Simulation summary

[HSE06, on the structure from r2SCAN] Zn2Si3O8 [P4332]: high-frequency dielectric constant (HSE06) = 3.15
[isotropic Eliashberg theory in r2SCAN] Y₂NiP₂ [P6₃/mmc]: Tc (iso. Eliashberg, r2SCAN, incl. any SOC correction) = 0.0 K
[DFT (r2SCAN)] La₃Mo₂N₆ [I4/mmm]: atomic volume = 14.6 Å3/atom
[r2SCAN, quasi-harmonic to first order] Ni2Ir [Cmcm]: average linear CTE at 300 K (r2SCAN) = 9.91 ×10⁻⁶ K⁻¹, mean αL (r²SCAN, 300–1000 K) = 10.2 ×10⁻⁶ K⁻¹, average Grüneisen parameter at 300 K (r2SCAN) = 2.03, isochoric temperature derivative of pressure at 300 K from r2SCAN = 6.83 MPa/K
[r2SCAN+rVV10] scheelite-type CaZnF₄: ΔEf = -3.44 eV/atom
[Boltzmann equation in r2SCAN] YPtSb [F-43m]: relative coherence contribution to the lattice thermal conductivity at 300 K (BTE, r2SCAN) = 1.14 %, ratio of maximum to minimum directional lattice thermal conductivity at 300 K from the Boltzmann transport equation with the r2SCAN functional = 1.00, smallest eigenvalue of the κL tensor at 300 K (r2SCAN-BTE) = 4.18 W/(m·K), mean relative spectral width of the phonon modes at 300 K from Boltzmann transport theory at the r²SCAN level = 1.27 %, average lattice thermal conductivity at 300 K (r2SCAN) = 4.18 W/(m·K)
[r2SCANh] NaMn₃Cl₈ [C2/m]: ΔEf = -1.65 eV/atom
[DFT (r2SCAN)] LiCa₃Sb [Cmcm]: ρλ figure of merit = 28.7 10⁻¹⁶ Ω m², ρ0λ along the optimal transport axis = 25.8 10⁻¹⁶ Ω m², ρλ along the worst axis = 36.8 10⁻¹⁶ Ω m², current spin polarisation (positive for majority spin) = 0.00 %